| formula | method | remark | result |
|---|---|---|---|
| Mo on Ru(0001)-supported pseudomorphic bilayer Pd (one adatom) | r2SCAN+rVV10 | functionals disagree on its spin; the added element's arrangement is assumed | distance to the nearest Pd atom (at its lowest site) 2.48 Å; height above the clean surface's outermost atom (at its lowest site) 1.89 Å; Bader charge (at its lowest site) 0.77 e; magnitude of its Hirshfeld spin moment (at its lowest site) 3.07 μB; energy in the hcp hollow less that in the fcc hollow -0.018 eV |
| a single Ru adatom on one layer of pseudomorphic Pd on Mo(110) | r2SCAN+rVV10 | the added element's arrangement is assumed | distance to the nearest Pd atom (at the easiest hop's saddle) 2.51 Å; height above the clean surface's outermost atom (at the easiest hop's saddle) 2.01 Å; Bader charge (at the easiest hop's saddle) 0.18 e; magnitude of its Hirshfeld spin moment (at the easiest hop's saddle) 2.88 μB |